DFT results

ωB97X-D3(BJ) run on gaseous Zr(OMe)4(OH2), name: aquatetramethoxozirconium finished: ZPE = 5.213 eV
ωB97X-D3(BJ) run on gaseous Mo(CO)4(NH3)⁺, doublet, cation of: amminetetracarbonylmolybdenum finished: ZPE = 1.941 eV
ωB97X-D3(BJ) run on gaseous SF⁻, singlet, anion of: sulfur monofluoride finished: ZPE = 0.041 eV, ω_harm = 665 cm^-1
ωB97X-D3(BJ) run on gaseous Mo(C4H6)(CO)3, name: (butadiene)tricarbonylmolybdenum finished: ZPE = 3.086 eV
ωB97X-D3(BJ) run on gaseous IrOCl4⁻, triplet, anion of: tetrachlorooxoiridium finished: ZPE = 0.214 eV, min. harmonic vib. freq. = 79 cm^-1, max. harmonic vib. freq. = 981 cm^-1
ωB97X-D3(BJ) run on gaseous RuO(OH), name: hydroxooxoruthenium (remark: a ground state's spin is unsure) finished: ZPE = 0.426 eV
ωB97X-D3(BJ) run on gaseous InCl3(thf), name: trichloro(tetrahydrofuran)indium finished: ZPE = 3.361 eV
ωB97X-D3(BJ) run on gaseous tBuBr⁻, doublet, in loosely held pieces, anion of: tert-butyl bromide finished: ZPE = 3.211 eV
ωB97X-D3(BJ) run on gaseous SiF2Br⁺, singlet, cation of: bromodifluorosilyl radical finished: ZPE = 0.214 eV
ωB97X-D3(BJ) run on gaseous SbEt3, name: triethylantimony finished: ZPE = 5.367 eV
ωB97X-D3(BJ) run on gaseous InMe(SH)⁺, singlet, cation of: methyl(sulfanyl)indium finished: ZPE = 1.234 eV, min. harmonic vib. freq. = 54 cm^-1, max. harmonic vib. freq. = 3196 cm^-1
ωB97X-D3(BJ) run on gaseous Al(SiMe3)Cl⁻, singlet, anion of: chloro(trimethylsilyl)aluminium finished: ZPE = 3.046 eV
ωB97X-D3(BJ) run on gaseous Zn(SMe)⁺, singlet, cation of: (methanethiolato)zinc finished: ZPE = 1.066 eV, min. harmonic vib. freq. = 154 cm^-1, max. harmonic vib. freq. = 3216 cm^-1
ωB97X-D3(BJ) run on gaseous NHiPr⁻, singlet, anion of: isopropylaminyl radical finished: ZPE = 2.854 eV
ωB97X-D3(BJ) run on gaseous SiCl3(dmae)⁺, doublet, cation of: trichloro(2-dimethylaminoethoxy)silane finished: ZPE = 4.107 eV
ωB97X-D3(BJ) run on gaseous MgCl⁺, singlet, cation of: magnesium monochloride finished: ZPE = 0.035 eV, ω_harm = 570 cm^-1
ωB97X-D3(BJ) run on gaseous SiCl3(dmae)⁻, doublet, anion of: trichloro(2-dimethylaminoethoxy)silane finished: ZPE = 4.082 eV
ωB97X-D3(BJ) run on gaseous VCl3(NHMe)⁺, singlet, cation of: trichloro(methylamido)vanadium (remark: the ion is at best metastable) finished: ZPE = 1.612 eV
ωB97X-D3(BJ) run on gaseous VO(OiPr)2, name: diisopropoxooxovanadium finished: ZPE = 5.473 eV
ωB97X-D3(BJ) run on gaseous MoO(Me-amd)2, name: bis(N,N'-dimethylacetamidinato)oxomolybdenum finished: ZPE = 7.317 eV
ωB97X-D3(BJ) run on gaseous Se(iPr)Cl⁺, doublet, cation of: chloro(isopropyl)selenium finished: ZPE = 2.612 eV
ωB97X-D3(BJ) run on gaseous C2F3Br, name: bromotrifluoroethylene finished: ZPE = 0.541 eV, min. harmonic vib. freq. = 159 cm^-1, max. harmonic vib. freq. = 1873 cm^-1
ωB97X-D3(BJ) run on gaseous HfI(NMe2)2⁻, singlet, anion of: bis(dimethylamido)iodohafnium finished: ZPE = 4.419 eV
ωB97X-D3(BJ) run on gaseous GaH3(NHMe2)⁻, doublet, in loosely held pieces, anion of: (dimethylamine)trihydridogallium (remark: the ion is at best metastable) finished: ZPE = 3.017 eV